{"formula": "Cs2MgCd2Te4", "sg": "Pnma", "xc": "hybrid DFT (HSE06)", "calculated band gap [eV]": 2.7}
{"formula": "Au2In4Bi", "sg": "R-3m", "xc": "r2SCAN, from the Fermi surface", "mean plasma frequency [eV]": 6.35}
{"formula": "Fe4WO9", "sg": "P-1", "xc": "r2SCAN+U", "bulk modulus [GPa]": 190}
{"formula": "hcp gold", "xc": "DFT (r2SCAN)", "formation energy [eV per atom]": 0.0}
{"formula": "osmium digermanide", "sg": "C2/m", "xc": "DFT (r2SCAN)", "spin polarisation of the current, negative for the minority spin [%]": 0.00, "lowest plasma frequency of any direction [eV]": 0.47, "highest plasma frequency of any direction [eV]": 1.06, "resistivity times mean free path [10⁻¹⁶ Ω m²]": 185.3, "resistivity times mean free path, along the best axis [10⁻¹⁶ Ω m²]": 106.2, "resistivity times mean free path, along the worst axis [10⁻¹⁶ Ω m²]": 425.2}
{"formula": "KTaSb2O6", "sg": "Pmm2", "xc": "DFT (r2SCAN)", "formation energy [eV per atom]": -2.1}
{"formula": "Ca2ZrN2", "sg": "P-3m1", "xc": "DFT (r2SCAN)", "bulk modulus [GPa]": 87}
{"formula": "Rb2Er(SeO3)F3", "sg": "R3m", "case": "gap: G0W0", "xc": "derived from HSE06, and from the Bethe-Salpeter equation (on r2SCAN's bands, from G0W0's gap), with any spin-orbit correction", "photon energy of the first bright exciton, with its try's spin-orbit shift [eV]": 6.31}
{"formula": "MoB3As5", "sg": "P3m1", "xc": "DFT (r2SCAN)", "shear modulus [GPa]": 105, "Young's modulus [GPa]": 250}
{"formula": "ordered InAs0.25P0.75", "sg": "I-42m", "xc": "r2SCAN+rVV10", "bulk modulus [GPa]": 68}
{"formula": "Sc2AlO4", "sg": "Fd-3m", "xc": "DFT (r2SCAN)", "width of the clear window above the lowest plasmon [eV]": 0.28, "width of the hyperbolic range of photon energy [eV]": 0.00, "chroma C*": 4, "lightness L*": 26, "redness a*": 0.00, "yellowness b*": 4}
{"formula": "TiNbO4", "sg": "P21212", "xc": "r2SCAN+U", "density [g/cm³]": 5.03}
{"formula": "KBaPb2Hf2TiTaS12", "sg": "P-1", "xc": "DFT (r2SCAN)", "calculated band gap [eV]": 1.0}
{"formula": "ordered Mg0.5Zn0.5O", "sg": "P3m1", "xc": "ensemble Monte Carlo (on r2SCAN's valleys corrected by HSE06)", "maximum drift velocity of electrons [10⁷ cm/s]": 2.50, "field at which electrons reach 90% of their maximum velocity [kV/cm]": 350, "electron mobility along the field by Monte Carlo [cm²/(V s)]": 370, "mean energy of electrons at 300 kV/cm [eV]": 0.154, "mean velocity of electrons over their first 50 nm at 300 kV/cm [10⁷ cm/s]": 1.95, "drift velocity of electrons at 300 kV/cm [10⁷ cm/s]": 2.06}
{"formula": "Ba2ScPaO6", "sg": "C2/m", "xc": "DFT (LDA)", "formation energy [eV per atom]": -3.7}
{"formula": "NbWReS6", "sg": "P1", "xc": "HSE06+D3", "volume [Å³ per atom]": 17}
{"formula": "MgHgCd2S4", "sg": "I-42m", "xc": "G₀W₀@r2SCAN", "lifetime of electrons 15 eV above the conduction bottom by G0W0 [fs]": 0.68}
{"formula": "SnGeSi4", "sg": "P-3m1", "xc": "DFT (r2SCAN)", "density [g/cm³]": 3.68, "energy above competing phases [meV/atom]": 96, "cohesive energy [eV/atom]": 4.21}
{"formula": "Co4Cr2O9", "sg": "P-3c1", "case": "(01-13) face", "xc": "DFT (r2SCAN)", "surface energy [J/m²]": 1.8}
{"formula": "Na2AgAuO4", "sg": "P2/m", "case": "temperature: 300", "xc": "hybrid DFT (HSE06)", "lattice thermal conductivity along c at 300 K by the Boltzmann equation in HSE06 [W/(m K)]": 3.66}
{"formula": "YSn2", "sg": "Cmcm", "xc": "vdW-DF-cx", "density [g/cm³]": 7.10, "energy above competing phases [meV/atom]": -16, "states at Fermi level [per eV per atom]": 0.44}
{"formula": "Pd5GaSe", "sg": "P4/mmm", "xc": "DFT (r2SCAN)", "magnetic moment [μB per atom]": 0.0}
{"formula": "Na6BeO4", "sg": "P63mc", "xc": "DD-RSH-CAM", "calculated excess of the least direct gap over the band gap by DD-RSH-CAM [eV]": 0.00}
{"formula": "Ba2AgAsTe", "sg": "P63/mmc", "xc": "hybrid DFT (HSE06)", "calculated band gap [eV]": 1.2}
{"formula": "monoclinic Gd2MoO6", "xc": "derived from displacements and Berry phases for the dielectric response (r2SCAN)", "mean frequency of the polar vibrations [cm⁻¹]": 160}
{"formula": "MgGaAlSiN4", "sg": "Pc", "xc": "r2SCAN+rVV10", "magnetic moment [μB per atom]": 0.0}
{"formula": "YScTe3Se", "sg": "P-1", "xc": "DFT (r2SCAN)", "formation energy [eV per atom]": -1.4}
{"formula": "Ge4Si5O18", "sg": "C2/c", "xc": "DFT (r2SCAN)", "formation energy [eV per atom]": -2.5}
{"formula": "lead zirconate titanate 50/50", "sg": "Amm2", "xc": "r2SCAN, static, by perturbation theory", "static d for like polarisations in the best direction [pm/V]": 13.83, "powder's static d [pm/V]": 8.01}
{"formula": "AlNbO3", "sg": "Pmn21", "xc": "DFT (r2SCAN)", "density [g/cm³]": 5.11, "energy above competing phases [meV/atom]": 49, "cohesive energy [eV/atom]": 6.61}
{"formula": "Na2Cd3SnO6", "sg": "Fddd", "case": "temperature: 300", "xc": "hybrid DFT (HSE06)", "lattice thermal conductivity in its best direction at 300 K by the Boltzmann equation in HSE06 [W/(m K)]": 2.08, "mean lattice thermal conductivity with one isotope of each element at 300 K by the Boltzmann equation in HSE06 [W/(m K)]": 1.81, "share of the heat-carrying phonons' scattering that is by four-phonon collisions at 300 K by the Boltzmann equation in HSE06 [%]": 20.7, "free path beyond which half of the heat is carried at 300 K by the Boltzmann equation in HSE06 [nm]": 6.6, "lattice thermal conductivity along a at 300 K by the Boltzmann equation in HSE06 [W/(m K)]": 2.08, "lattice thermal conductivity along b at 300 K by the Boltzmann equation in HSE06 [W/(m K)]": 1.86}
{"formula": "AgGaAl2", "sg": "R-3m", "case": "(10-11) face", "xc": "r2SCAN+rVV10", "work function [eV]": 4.3}